orthorhombic calcium titanium oxide [Pnma], Co<sub>Ca</sub>, 1 in 8 / HSE06 (remark: doubtful: it includes the strain energy of another functional's geometry) / substitutional energy: 4.16 eV
ordered Ba<sub>0.75</sub>Sr<sub>0.25</sub>Po [Pm-3m] / GGA-PBEsol / electron effective mass m*: 0.33 mₑ
full-Heusler Ga<sub>2</sub>RhLi, neutral V<sub>Li</sub>, 64-atom cell / GGA-PBEsol / electronic density of states near the Fermi level (within about 0.4 eV): 0.374 states/eV per atom
hafnium(IV) nitride (11-20) surface [R-3m], 6.8 Å film / r²SCAN+D3(BJ) / IP: 3.93 eV